Computed values

[r2SCAN+rVV10] 2-atom W cluster on α-cristobalite SiO2(101) at 4.9 F nm⁻² (remark: this method missed its lab check; reactions weren't searched for, so a lower one may exist): relative energy of the surface-bond-cleaving geometry versus the lowest-lying intact geometry = -0.76 eV